orthorhombic CaSc₂O₄ in Cmcm, H interstitial (Hᵢ) / r²SCAN with HSE06 band edges / (1+/1-) transition level above the valence band: 4.13 eV / (1+/1-) transition level below the conduction band: 0.36 eV
tetragonal Hf₃TiO₈ in I4̄2m, O self-interstitial (Oᵢ) / DFT-HSE06 / (0/2-) transition level above the valence band: 2.52 eV / (0/2-) transition level below the conduction band: 2.64 eV